DFT results

Formula	Symmetry	Functional	Remark	Result
monoclinic Sc$_{2}$Pt$_{2}$In$_{3}$Ga	Cm	r²SCAN	-	hyperbolic spectral bandwidth Δ(ħω) 0.00 eV; ⟨ε$_{2}$^inter⟩ (800–2500 nm) 29
monoclinic RuAsP	P2/m	r²SCAN	-	formation energy -0.53 eV per atom
monoclinic Ba$_{3}$Sr$_{5}$Cu$_{6}$Co$_{2}$O$_{24}$	Cm	r²SCAN	-	Fermi-level DOS projected onto Ba 5d orbitals (per eV per Ba atom) 0.023; Fermi-level DOS projected onto Sr 4d orbitals (per eV per Sr atom) 0.021; Fermi-level DOS projected onto Cu 3d orbitals (per eV per Cu atom) 0.33; Fermi-level DOS projected onto Co 3d orbitals (per eV per Co atom) 0.40; Fermi-level DOS projected onto O 2p orbitals (per eV per O atom) 0.46
RbTl2Br3	Immm	r2SCAN+rVV10	-	cell volume per atom 37.2 Å3/atom
ErTmO2Se	P21/m	r2SCAN shifted to the HSE06 gap	4f levels left out	optical absorption edge at 1 μm⁻¹ (direct transitions only) 3.92 eV; calculated absorption onset energy minus bandgap 0.13 eV; optical absorption edge at 10 μm⁻¹ (direct transitions only) 4.57 eV; direct absorption coefficient at 589 nm 0.00 per μm; η$_{max}$ of an ideal 0.5 μm thick solar cell (direct transitions only) 0.1 %
rhombohedral AgBi(SO$_{4}$)$_{2}$	R$\bar{3}$	r²SCAN	-	electron effective mass m* 0.69 m0
K2NaMnCl6	I4/m	r2SCAN+U+rVV10	-	formation energy -1.84 eV per atom
orthorhombic Tm$_{2}$Te$_{5}$	Cmcm	r2SCAN+rVV10	-	R(450 nm) 30 %; R(550 nm) 34 %; R(633 nm) 56 %; R(650 nm) 58 %
cubic MnPt$_{6}$Cu	Fm$\bar{3}$m	r²SCAN	-	log-log slope of magnetic moment versus volume 0.42; bulk modulus 233 GPa
rhombohedral Ag$_{3}$Sc$_{3}$HfTe$_{8}$	R$\bar{3}$m	r2SCAN+rVV10	-	elastic stiffness C11 91.2 GPa; elastic stiffness C12 30.3 GPa; elastic stiffness C13 35.8 GPa; elastic stiffness C33 70.7 GPa; elastic stiffness C44 11.5 GPa; elastic stiffness C14 -4.8 GPa
cubic Fr$_{2}$KEuF$_{6}$	Fm$\bar{3}$m	r²SCAN	-	magnetic moment at the Eu site 5.87 μB
tetragonal Y$_{2}$Rh$_{3}$AuGe$_{4}$	P$\bar{4}$m2	r²SCAN	-	elastic stiffness C11 185 GPa; elastic stiffness C12 97.4 GPa; elastic stiffness C13 128 GPa; elastic stiffness C33 206 GPa; elastic stiffness C44 46.7 GPa; elastic stiffness C66 1.7 GPa